First-principles data

orthorhombic SrBiSe₂F in No. 31
functional: r2SCAN+rVV10
net magnetic moment: 0.0 μB per atom

orthorhombic intermetallic CsPtTl₄ in No. 51
functional: r2SCAN meta-GGA
net magnetic moment: 0.0 μB per atom

half-Heusler ZrPtSn
functional: r2SCAN meta-GGA
net magnetic moment: 0.0 μB per atom

monoclinic yttrium vanadium oxide Y₂V₃O₉ in No. 4
functional: r2SCAN+U
net magnetic moment: 0.2 μB per atom